{"formula": "Co4NiAg3", "sg": "R-3m", "xc": "PBEsol", "electronic DOS in a window of about ±0.2 eV centered on the Fermi energy [states/eV per atom]": 1.154, "spin polarization P close to the Fermi level [%]": -74.32, "max. atomic spin moment ms [Bohr magnetons]": 1.834}
{"formula": "ordered Pt5Al0.5Ga0.5As", "sg": "I4/mmm", "xc": "SevenNet-l3i5 (machine-learned potential)", "ΔEf [eV per atom]": -0.5}
{"formula": "Sn4AgAuPd2", "sg": "P-3m1", "case": "+0.5% strain applied along the [0001] axis", "xc": "PBEsol", "electronic DOS in a window of about ±0.2 eV centered on the Fermi energy [states/eV per atom]": 0.369, "strain energy per atom [meV per atom]": 0.070, "uniaxial tensile stress (negative in compression) [GPa]": 0.420}
{"formula": "CsNiBr3", "sg": "P63/mmc", "xc": "PBEsol", "max. atomic spin moment ms [Bohr magnetons]": 1.343}
{"formula": "ScSe", "sg": "P63/mmc", "xc": "PET-OMat-S (machine-learned potential)", "K0 [GPa]": 82}
{"formula": "D0a Ni3Ta", "case": "+1% strain applied along the [100] axis", "xc": "mBEEF", "calculated bandgap energy [eV]": 0.0}
{"formula": "TaCaNO2", "sg": "Imma", "xc": "BLYP", "remark": "doubtful: it includes the strain energy of another functional's geometry", "ΔEf [eV per atom]": -2.6}
{"formula": "PtBr2", "sg": "Pa-3", "xc": "PBEsol", "remark": "doubtful: the cell is unstable against strain in DFT", "single-crystal elastic constant C11 [GPa]": 70.29, "single-crystal elastic constant C12 [GPa]": 99.31, "single-crystal elastic constant C44 [GPa]": 9.31}
{"formula": "ordered GeZnS0.5Te1.5", "sg": "P4/mmm", "xc": "SevenNet-0 (machine-learned potential)", "frequency of the lowest Γ-point optical mode (negative values denote imaginary frequencies) [cm⁻¹]": -170.0}
{"formula": "CuNi2Rh4Co", "sg": "P4mm", "xc": "PET-OMat-S (machine-learned potential)", "remark": "without LO-TO splitting", "maximum zone-center phonon frequency (no LO-TO splitting) [cm⁻¹]": 256}
{"formula": "C6H4Br2O2S", "sg": "Pc", "xc": "r²SCAN+D3(BJ)", "ΔEf [eV per atom]": -0.2}
{"formula": "Cu6MnTa", "sg": "P4/mmm", "xc": "r²SCAN", "electronic DOS in a window of about ±0.2 eV centered on the Fermi energy [states/eV per atom]": 0.434, "spin polarization P close to the Fermi level [%]": -3.57, "max. atomic spin moment ms [Bohr magnetons]": 3.873, "orbital magnetic moment μL of the most magnetic species [Bohr magnetons]": 0.004}